| Compound | Space group | System | Theory | Remark | Isotropic ¹¹⁵In hyperfine coupling a [MHz] | Axial ¹¹⁵In hyperfine coupling b (A∥ = a + 2b) [MHz] |
|---|---|---|---|---|---|---|
| bixbyite In2O3 | Ia-3 | Ni on In's site, charge -1, spin 1, on the In site with 6 O at a mean 2.18 Å, about S6 symmetry, nucleus: In with 6 O at 2.17 to 2.19 Å, 5.08 Å from the atom with the most spin, mean of 6 alike | r2SCAN on HSE06 geometries | the isotropic part lacks core polarization | -0.89 | 0.10 |
| indium gallium zinc oxide (InGaZnO4) | P2/m, monoclinic | complex of a tungsten-on-indium substitution and a vacant indium site, Ga and Zn ordered in rows, charge +2, spin 1, on the In site with 6 O at a mean 2.19 Å and the In site with 6 O at a mean 2.19 Å, about C2 symmetry, nucleus: In with 6 O at 2.11 to 2.22 Å, 2.22 Å from the atom with the most spin, mean of 2 alike | r2SCAN on HSE06 geometries | the isotropic part lacks core polarization | -47.1 | -1.11 |